Calculations on Ga_Si at the Si core of the basal-plane 30° Shockley partial dislocation in SiC (P6$_{3}$mc) (4H polytype, Burgers vector 1/3⟨1-100⟩, line along ⟨11-20⟩, glide plane (0001), core structure: glide set, with its core atoms paired along the line, one defect per 12.3 Å of line) with r2SCAN (remark: this method missed its lab check in Si) yield a defect–dislocation binding energy for q = -1, positive for attraction of 0.31 eV and a defect–dislocation binding energy for q = 0, positive for attraction of 1.23 eV. With dielectric-dependent r2SCAN hybrid on r2SCAN geometries, we obtain for Sn substituting for Si at the Lomer dislocation in Si (Fd$\bar{3}$m) (Burgers vector 1/2⟨110⟩, line along ⟨110⟩, glide plane (001), core structure: 5/7 ring, one defect per 15.4 Å of line) (remark: the same calculation in r2SCAN missed its lab check; the crystal between the cell's cores is strongly sheared) a defect–dislocation binding energy for q = 0, positive for attraction of 1.00 eV. With HSE06 on r2SCAN geometries, we obtain for silicon on the arsenic sublattice at the Ga-core 30° Shockley partial dislocation in GaAs (F$\bar{4}$3m) (Burgers vector 1/6⟨112⟩, line along ⟨110⟩, glide plane (111), core structure: glide set, with its core atoms paired along the line, one defect per 16.0 Å of line) (remark: the same calculation in r2SCAN missed its lab check in Si; includes the potential of a charged line, which depends on the cell) a defect–dislocation binding energy for q = -1, positive for attraction of 0.02 eV. With HSE06 on r2SCAN geometries, we obtain for S on N's site at the threading screw (c-type) dislocation in GaN (P63mc) (Burgers vector [0001], line along [0001], lowest core structure found, one defect per 10.4 Å of line) (remark: the same calculation in r2SCAN missed its lab check in Si) a binding energy to the dislocation (positive = attractive) at a Fermi level 1.36 eV above the VBM of 1.84 eV and a binding energy to the dislocation (positive = attractive) at a Fermi level 3.07 eV above the VBM of 2.39 eV.